Computed values

At the r2SCAN meta-GGA level, the vacancy-Si pair (Va_O–Si_Hf) in monoclinic HfO2 (3-fold Hf-coordinated O site, mean distance 2.08 Å, total magnetic moment 1 μB for q = -1 and 0 μB for q = -2) (remark: such values missed their lab check) shows a relaxation energy (charge -1, from the geometry of charge -2) of 0.74 eV, a Huang Rhys factor (charge -1, from the geometry of charge -2) of 22, an effective phonon energy (charge -1, along the -1/-2 configuration coordinate) of 25 meV, a relaxation energy (charge -2, from the geometry of charge -1) of 0.63 eV, a Huang Rhys factor (charge -2, from the geometry of charge -1) of 19 and an effective phonon energy (charge -2, along the -1/-2 configuration coordinate) of 23 meV.
According to HSE06 hybrid DFT, the Cu-Sn pair (Cu_i–Sn_Si) in diamond cubic Si (M_tot = 0 μ_B at q = +1, M_tot = 1 μ_B at q = 0) (remark: depends on the cell's size; such values missed their lab check) has a relaxation energy (charge +1, from the geometry of charge 0) of 0.01 eV, a Huang Rhys factor (charge +1, from the geometry of charge 0) of 0.25, an effective phonon energy (charge +1, along the +1/0 configuration coordinate) of 31 meV, a relaxation energy (charge 0, from the geometry of charge +1) of 0.01 eV, a Huang Rhys factor (charge 0, from the geometry of charge +1) of 0.24 and an effective phonon energy (charge 0, along the +1/0 configuration coordinate) of 31 meV.
According to DD-r2SCAN, S on N's site next to interstitial H in wurtzite GaN in P63mc (net spin 0 μB at charge +2 and 1 μB at charge +1) (remark: one charge is never the lowest (negative U); the pair isn't bound at some charges; such values missed their lab check) has a relaxation energy (charge +2, from the geometry of charge +1) of 0.96 eV, a Huang Rhys factor (charge +2, from the geometry of charge +1) of 27, an effective phonon energy (charge +2, along the +2/+1 configuration coordinate) of 32 meV, an effective phonon energy (charge +1, along the +2/+1 configuration coordinate) of 35 meV and an emission width at 0 K (hole capture at charge +1) of 0.46 eV.
According to HSE06 hybrid DFT, Si on Ge's site next to interstitial H in diamond-cubic Ge in Fd-3m (net spin 0 μB at charge +1 and 1 μB at charge 0) (remark: one charge is never the lowest (negative U); from an extrapolated curve; such values missed their lab check) has a relaxation energy (charge 0, from the geometry of charge +1) of 0.04 eV and a Huang Rhys factor (charge 0, from the geometry of charge +1) of 2.2.